DFT results

Q: What does HSE06-D3(BJ)//r2SCAN+rVV10 give for the reaction Sn* + 2 BCl3(g) → [2 B in Sn's place, with 2 Cl adsorbed]* + SnCl4(g) at a top Sn atom (originally bonded to 5 O) on bare rutile-phase SnO2(110) slab (1.29 nm² slab cell) (remark: not checked against measurements; sensitive to the slab's thickness)?
A: The reaction energy of the conversion is -4.08 eV.

Task: estimate the PBEsol result for the Σ3 (112)[1-10] symmetric tilt grain boundary in diamond-cubic Si (remark: not checked against measurements; a lower structure may exist).
Answer: work of separation 2.73 J/m²

Task: estimate the r2SCAN+rVV10 result for an N atom (in C2H6N; bonded to 2 C, and to Zr of the surface) of reacted Zr(NMe2)4 (split into C6H18N3Zr (on O and Zr) and C2H6N (on Zr)) on bare monoclinic ZrO2(-111) (coverage 0.75 per nm²) (remark: other products may be lower).
Answer: shortest bond length N-C 1.43 Å, longest bond length N-C 1.44 Å, bond length N-Zr (to the surface) 2.11 Å and height above the adsorbate-free surface's top heavy atom 1.0 Å

Task: estimate the r2SCAN ΔSCF on r2SCAN+rVV10 geometries result for a C atom (in C4H9S; bonded to 3 H and C) of reacted BuSH (split into C4H9S (on Rh) and H (on Rh)) on adsorbate-free Rh (111) facet (at a coverage of 1.01/nm²) (remark: its lab check passed, but had no case like this; other products may be lower).
Answer: core-level C 1s binding energy (from the Fermi level, calibrated to one measured line) 284.46 eV

Task: estimate the r²SCAN result for zinc- and silicon-codoped wurtzite Al0.67Sc0.33N, with 2.08% and 2.08% of cation sites occupied, respectively (zero external stress, random alloy modelled by one Al30Sc16SiZnN48 SQS, no domain walls) (remark: the same calculation in r2SCAN+rVV10 missed its lab check).
Answer: piezoelectric constant d33 20.2 pm/V, piezoelectric constant d31 -7.3 pm/V, piezoelectric constant d15 -2.4 pm/V and piezoelectric constant d33,f of a clamped film (along c) 11.32 pm/V

Q: What does PBEsol give for Hf_Ir at the 1/2⟨110⟩ edge dislocation in Ir (iridium) (Fm-3m, no. 225) (dislocation with b = 1/2⟨110⟩ lying along ⟨112⟩ in the (111) slip plane, defect–image distance 9.4 Å along the line)?
A: The distance from Hf to its nearest atom (at the core) is 2.66 Å, the Löwdin charge of Hf (at the core) is -0.01 e, the distance of its best site from the core's centre is 3.4 Å and the excess Voronoi volume of its best site in the clean core is 8.3 %.

Q: What does PBEsol give for zinc- and silicon-codoped wurtzite GaN, with 16.7% and 16.7% of cation sites occupied, respectively (zero external stress, single Ga32Zn8Si8N48 SQS cell, lowest-lying free (unconstrained) switching path found, 48-f.u. cell) (remark: not checked against measurements)?
A: The switching barrier is 106.8 meV per formula unit.

Q: What does LAK ΔSCF on r2SCAN geometries give for a Zn atom (neighbours O at 1.84, 1.91 and 1.99 Å; nearest metal Ga at 2.73 Å; 2.75 Å from the defect) at an O vacancy (charge +2; the missing O was bonded to 2 Ga and 1 Zn; nearest metals Zn at 2.8 Å, Ga at 3.0 Å, Ga at 3.1 Å, Ga at 3.1 Å and Zn at 3.1 Å) in reduced-density amorphous InGaZnO4 (ρ = 5.24 g cm⁻³) (remark: not checked against measurements; a learned potential made the glass; includes a lasting rearrangement of the glass; without the cell's charged background, about 0.2 eV higher per unit of positive charge)?
A: The core-level Zn 2p binding-energy shift (relative to its element's mean in the defect-free film) is 1.17 eV.

Task: estimate the r2SCAN+rVV10 on r2SCAN geometries result for an excess Co atom in non-crystalline InGaZnO4 (lowest-energy site per supercell, averaged over supercells) (remark: not checked against measurements; a learned potential made the glass).
Answer: transition level above valence band (+3/+2) 0.63 eV

Q: What does LC-ωPBE-D3(BJ)/SMD//B3LYP-D4 give for the aqueous oxidation of the Si-H bond of Si(OSiH3)3-H (a cluster model of silicon's native oxide) by H2O2 with HCl (3 extra explicit H2O, preassociated etchant at 1 mol/L, multistep oxidation) (remark: this method missed its lab check)?
A: The Gibbs energy barrier at 25 °C (largest rise from the reactants or any minimum reached first) is 137.3 kJ/mol and the log10 of the Eyring rate per bond in s⁻¹ (25 °C, 1 mol/L of preassociated etchant) is -11.3.

Task: estimate the harmonic transition-state theory on optB88-vdW//rev-vdW-DF2 result for the reaction Hf(Cp)* → Hf* + (Cp)* on Hf/N-terminated HfN(100) (remark: the same calculation in rev-vdW-DF2 missed its lab check on barriers; the program warned about an electronic state; the saddle has no imaginary mode on a rigid slab; close to its periodic image, so may depend on the cell's size; a much lower path may exist).
Answer: log10 of the forward rate constant in s⁻¹ (200 °C) -3.0, log10 of the forward rate constant in s⁻¹ (300 °C) -0.2, log10 of the forward rate constant in s⁻¹ (400 °C) 1.7 and log10 of the backward rate constant in s⁻¹ (300 °C, per site at unit coverages) 7.6

Q: What does RPBE//rev-vdW-DF2 give for Cl–H bond cleavage (HCl* → Cl* + H*) on Si-terminated C49-TiSi2(021) in the a < c < b axis setting (remark: not checked against measurements)?
A: The reaction energy (each species adsorbed separately) is -1.31 eV.

Task: estimate the PBEsol on HSE06 geometries result for an iron dopant on a hafnium site (Fe_Hf) in monoclinic hafnium oxide (P2_1/c, no. 14) (charge +2, spin 3, about C1 symmetry, nucleus: O with 1 Fe at 2.04 Å and 3 Hf at 2.11 to 2.22 Å, 2.04 Å from the atom with the most spin) (remark: a lower, rearranged state exists; not a gapped ground state in this method).
Answer: isotropic ¹⁷O hyperfine coupling a -10.9 MHz, axial ¹⁷O hyperfine coupling b (A∥ = a + 2b) -2.56 MHz, quadrupole coupling eQVzz/h of ¹⁷O -1.69 MHz and net spin on the atom (in its Voronoi cell) 0.134 electrons

Q: What does PBE0-D3(BJ)/SMD//B3LYP-D4 with no outer waters give for the aqueous conversion of [RuO3(OH)(H2O)]⁻ (trigonal bipyramidal, triplet) to [RuO2(OH)3]⁻ (trigonal bipyramidal, triplet) (water gained or lost referenced to the liquid) (remark: not checked against measurements)?
A: The standard Gibbs energy change at 25 °C is 6.0 kJ/mol.

Q: What does PBEsol give for interstitial H at the Σ3 (112)[1-10] symmetric tilt grain boundary in L12 Al3Sc (one solute atom per 1.64 nm²) (remark: not checked against measurements)?
A: The segregation energy from an interstitial site in bulk Al3Sc (negative if bound) (most stable site) is -0.69 eV.

Task: estimate the HSE06 result for an aluminum interstitial defect (Al_i) in cubic diamond (carbon) (q = -1) (remark: from a small supercell, whose images affect the defect strongly).
Answer: distance from Al to C (the nearest C) 1.76 Å, stretching force constant between Al and C (the nearest C) 28.7 eV/Å², distance from Al to C (the 2nd nearest C) 1.85 Å, stretching force constant between Al and C (the 2nd nearest C) 15.6 eV/Å², distance from Al to C (the 3rd nearest C) 1.85 Å and stretching force constant between Al and C (the 3rd nearest C) 17.2 eV/Å²

Task: estimate the ωB97M-V/SMD//B3LYP-D4 result for the third transition state in the aqueous cleavage of the Si-N bond of Si(NH2)3-N(SiH3)2 (a cluster model of silicon nitride) by F⁻ with NH4⁺ (3 further explicit waters, etchant at 1 mol/L, its parts already together, associative path; at this point: Si-F forms).
Answer: Si-N Wiberg bond order (bond to the leaving group) 0.64, intrinsic atomic orbital charge on the central Si 1.72 e, intrinsic atomic orbital charge on the leaving N -1.33 e and Si-F Wiberg bond order (forming bond) 0.19

Task: estimate the PBEsol result for the Si vacancy on Si-terminated CsCl-type RuSi(111) (ideal cut, lowest-energy termination) (remark: not checked against measurements; this ideal face wouldn't be stable in equilibrium).
Answer: effective formation energy (against the bulk, stoichiometric crystal at 300 °C) 1.64 eV

Q: What does rev-vdW-DF2 with HSE06 band edges give for an iron dopant on a silicon site (Fe_Si) in zinc-blende Ge0.5Si0.5 (F-43m, no. 216) (atoms exchanged with reservoirs of the pure elements) (remark: not checked against measurements)?
A: The formation energy with Fermi level in mid gap is 2.18 eV and the most stable charge with Fermi level in mid gap is -1 e.

Q: What does PBEsol give for wurtzite Al0.75Sc0.25N with In on 8.33% of the cation sites (stress-free, one quasi-random Al32Sc12In4N48 cell) (remark: the same calculation in r2SCAN+rVV10 missed its lab check)?
A: The electromechanical coupling kt² is 14.9 %.

Q: What does r2SCAN ΔSCF give for a sodium dopant on an aluminum site (Na_Al) in AlN (aluminum nitride) (charge -2, atom: Al with 4 N at 1.80 to 1.92 Å, 3.1 Å from the defect) (remark: such values missed their lab check, which had only other elements)?
A: The core-level Al 2p binding-energy shift (relative to the perfect crystal) is -1.23 eV, the initial-state part of the Al 2p shift (relative to the perfect crystal) is -1.22 eV and the final-state (screening) part of the Al 2p shift (relative to the perfect crystal) is -0.01 eV.

Q: What does r2SCAN on HSE06 geometries give for the oxygen–vacancy complex (O_C–V_C) in 4H-silicon carbide (4H polytype, charge -1, spin 1/2, on the hexagonal site of C and the quasi-cubic site of C, about Cs symmetry, nucleus: Si with 2 C at 2.19 to 2.20 Å and 3 Si at 2.30 to 2.42 Å, with the most spin)?
A: The net spin on the atom (in its Voronoi cell) is 0.165 electrons.

Q: What does HSE06-D3(BJ)//r2SCAN+rVV10 give for the reaction Si2H6(g) → Si2H5* + H* (dissociative adsorption) at the two atoms of one dimer (bare Si and bare Si) on clean (2×1)-reconstructed Si0.25Ge0.75(001) (in-plane supercell area 2.51 nm²) (remark: r2SCAN+rVV10 missed its lab check on barriers; one random arrangement of the alloy)?
A: The activation barrier (from the adsorbed state) is 0.18 eV, the transition-state energy (relative to the separated reactants) is -0.51 eV, the reverse barrier is 2.12 eV and the overall barrier (largest rise from any state to a later one) is 0.18 eV.

Q: What does binary-encounter-Bethe (BEB) theory on Hartree-Fock orbitals with an ωB97M-V threshold give for gaseous BH2(SMe) (name: (methanethiolato)borane) (remark: not checked against measurements)?
A: The total electron-impact ionization cross section at 100 eV is 8.53 Å², the total electron-impact ionization cross section at 200 eV is 6.53 Å², the total electron-impact ionization cross section at 500 eV is 3.72 Å² and the total electron-impact ionization cross section at 1000 eV is 2.23 Å².